{"formula": "CHf₂Si", "sg": "#166", "case": "pressure: 2 GPa", "xc": "DFT (PBE)", "density of states within about 0.2 eV of the Fermi level [states/eV per atom]": 0.351}
{"formula": "TaNbC2", "sg": "P-6m2", "case": "+0.75% biaxial strain in the (0001) plane", "xc": "DFT (PBE)", "density of states within about 0.2 eV of the Fermi level [states/eV per atom]": 0.862, "energy relative to the unstrained cell [meV/atom]": 2.414, "mean in-plane stress, positive in tension [GPa]": 4.359}
{"formula": "Au₂Mn", "sg": "#139", "xc": "AM05", "density of states within about 0.2 eV of the Fermi level [states/eV per atom]": 0.318, "mean Fermi velocity [10⁵ m/s]": 7.924, "spin polarisation near the Fermi level [%]": -2.58, "largest spin moment on one atom [μB]": 3.748, "observed": "ordered moment 3.04 μB (tetragonal, for Mn, 290 K)"}
{"formula": "Nb₂S₅", "sg": "#139", "xc": "vdW-DF-cx", "density of states within about 0.2 eV of the Fermi level [states/eV per atom]": 0.449}
{"formula": "Co₂NiPdPt₂", "sg": "#12", "xc": "DFT (LDA)", "density of states within about 0.2 eV of the Fermi level [states/eV per atom]": 1.128, "spin polarisation near the Fermi level [%]": -58.86, "largest spin moment on one atom [μB]": 1.971}
{"formula": "C₅HfNb₂Ta₂", "sg": "#160", "xc": "AM05", "density of states within about 0.2 eV of the Fermi level [states/eV per atom]": 0.287}
{"formula": "SeSnTe", "sg": "#164", "xc": "DFT (LDA)", "density of states within about 0.2 eV of the Fermi level [states/eV per atom]": 0.474}
{"formula": "AlAs₂B₃P₂", "sg": "#160", "xc": "TPSS", "density of states within about 0.2 eV of the Fermi level [states/eV per atom]": 0.153}
{"formula": "rock-salt CV", "xc": "AM05", "density of states within about 0.2 eV of the Fermi level [states/eV per atom]": 0.543, "mean Fermi velocity [10⁵ m/s]": 4.830}
{"formula": "Au₂CNa₄Se", "sg": "#38", "xc": "revTPSS", "remark": "doubtful", "density of states within about 0.2 eV of the Fermi level [states/eV per atom]": 0.043}
{"formula": "CMoNNb", "sg": "#5", "case": "-2% (001) biaxial strain", "xc": "DFT (LDA)", "density of states within about 0.2 eV of the Fermi level [states/eV per atom]": 0.172}
{"formula": "AgAl₄", "sg": "#187", "case": "-2% (11-20) biaxial strain", "xc": "DFT (PBE)", "density of states within about 0.2 eV of the Fermi level [states/eV per atom]": 0.375}